First-principles data

crystal & symmetry & case & functional & result \\
\hline
AlBN2 & Pmc21 & (010) surface, 20.1 Å film & DFT (PBEsol) & mean distance to the closest neighbouring atom 1.657 Å; separation of the film's two opposite outermost atomic planes 18.22 Å; closest atom–atom distance 1.554 Å \\
ordered Sc$_{0.5}$Al$_{0.25}$In$_{0.25}$N & Cm & (010) surface, 6.3 Å thick layer & DFT (PBEsol) & mean distance to the closest neighbouring atom 1.998 Å; separation of the film's two opposite outermost atomic planes 5.082 Å; closest atom–atom distance 1.884 Å \\
CoPtSi2 & Pmc21 & (010) surface, 17.7 Å film & DFT (PBEsol) & mean distance to the closest neighbouring atom 2.283 Å; separation of the film's two opposite outermost atomic planes 16.41 Å; closest atom–atom distance 2.247 Å \\
PtSeTe & P3m1 & nanosheet, 4L & PBE+D3(BJ) & mean distance to the closest neighbouring atom 2.606 Å; thickness excluding van der Waals radii 17.57 Å; mean spacing of neighbouring layers 4.962 Å \\
Al$_6$Te$_3$Se$_2$S & - & nanosheet & r2SCAN meta-GGA & mean distance to the closest neighbouring atom 2.510 Å; thickness excluding van der Waals radii 5.023 Å; cell parameter a 6.750 Å; average distance from Se to its 3 nearest neighbors 2.513 Å; average distance from S to its 3 nearest neighbors 2.375 Å \\
yttrium & - & thin film exposing the (0001) face, thickness of about 11 Å, with substitution of the outermost Y by La & DFT (PBEsol) & mean distance to the closest neighbouring atom 3.504 Å; thickness excluding van der Waals radii 8.475 Å; substituent–host NN distance in the slab 3.504 Å \\
scheelite-type barium tungstate & - & (001) surface, 9.7 Å thick layer & DFT (PBE) & mean distance to the closest neighbouring atom 1.961 Å; separation of the film's two opposite outermost atomic planes 8.309 Å; closest atom–atom distance 1.787 Å \\
TaNb3O8 & Cmmm & (100) surface, 3.5 Å film & DFT (PBEsol) & mean distance to the closest neighbouring atom 1.969 Å; separation of the film's two opposite outermost atomic planes 2.582 Å; closest atom–atom distance 1.936 Å \\